First-principles data

tetragonal Mg₂TiO₄
functional: HSE
heat of formation: -3.02 eV atom⁻¹
experiment: Mg2TiO4 (Fd-3m): formation enthalpy -2164 kJ/mol (298 K)

ZnIn₈ in I4/mmm, tetragonal
functional: r²SCAN
remark: doubtful: it includes the strain energy of another functional's geometry
heat of formation: 0.05 eV atom⁻¹

TiCo₆Si₆ in P6/mmm, hexagonal
functional: GGA-PBEsol
heat of formation: -0.66 eV atom⁻¹

SrAlGa₅ in P4mm, tetragonal
functional: GGA-PBEsol
heat of formation: -0.23 eV atom⁻¹

MgLa₂Zn in P4/mmm, tetragonal
functional: HSE
remark: doubtful: it includes the strain energy of another functional's geometry
heat of formation: -0.26 eV atom⁻¹

NbW3Mo6 in P21/m
functional: HSE
remark: doubtful: it includes the strain energy of another functional's geometry
heat of formation: -0.05 eV atom⁻¹

La₂AuCu in Pmn2₁, orthorhombic
functional: TM
remark: doubtful: it includes the strain energy of another functional's geometry
heat of formation: -0.38 eV atom⁻¹

WO₂ in Fm3̄m, cubic
functional: r2SCAN+rVV10
remark: doubtful: it includes the strain energy of another functional's geometry
heat of formation: -1.61 eV atom⁻¹
experiment: WO2 (monoclinic, P21/c): formation enthalpy -589.5 kJ/mol (298 K)

Pd₈Cd₇AuBi₂ in C2, monoclinic
functional: HSE
remark: doubtful: it includes the strain energy of another functional's geometry
heat of formation: -0.37 eV atom⁻¹

MgHf₄In₅ in P4/mmm, tetragonal
functional: GGA-PBEsol
heat of formation: -0.19 eV atom⁻¹

Co₃Ag₃Cu₂ in R3m, rhombohedral
functional: GGA-PBEsol
heat of formation: 0.25 eV atom⁻¹

CoRh3Cu4Al8 in Imm2
functional: r²SCAN
heat of formation: -0.66 eV atom⁻¹

HfTiSi₂O₈ in Immm, orthorhombic
functional: MACE-MPA-0 (machine-learned potential)
heat of formation: -3.01 eV atom⁻¹

CsAlTe₂ in C2/c, monoclinic
functional: GGA-PBEsol
heat of formation: -0.81 eV atom⁻¹

Be₂MgZnGe₄N₈ in Pm, monoclinic
functional: GGA-PBEsol
remark: doubtful: two programs disagree under PBEsol
heat of formation: -0.54 eV atom⁻¹

Zr₂VMo₂Ir in Cmcm, orthorhombic
functional: r²SCAN
heat of formation: -0.43 eV atom⁻¹